First-principles data

- α-cristobalite SiO2(101) surface with 4.9 single silanol groups per nm², band of the O-H stretch of weakly hydrogen-bonded OH bonded to Si (one mode per cell) at the reacting site before the step O-SiH3* + H2O → O-SiH2(OH)* + H2 (earlier: SiH3(NiPr2) binds at O-H and loses NiPr2 as HNiPr2), in-plane cell area of 1.6 nm²: DFT (PBEsol) (remark: such values missed their lab check in r2SCAN+rVV10) ω_harm 3564 cm-1